Q: What does DFT (r2SCAN) give for MoNbN2 (space group P-3m1, no. 164) (at 10 GPa)?
A: The ΔV/V0 is -2.728 %.

Q: What does DFT-PBE give for CaMg2Sb2 (space group P-3m1) (+0.5% uniaxial strain along [11-20])?
A: The wavenumber of the lowest-lying optical phonon at the Brillouin zone centre (negative if imaginary) is 74.56 cm^-1, the orientationally averaged electronic relative permittivity εr,∞ is 10.69 and the long-wavelength index of refraction (isotropic average) is 3.269.

Q: What does DFT-PBEsol give for wurtzite zinc sulphide (space group P6_3mc, no. 186) (started as wurtzite) (remark: doubtful: the k-mesh, or the interpolation on it, may be too coarse)?
A: The total energy with respect to the P63mc structure (form 1) is 1.53 meV per atom.

Task: estimate the DFT-PBE result for ordered InGa0.5Al0.5S3 (space group Cm, no. 8).
Answer: formation energy per atom -0.64 eV per atom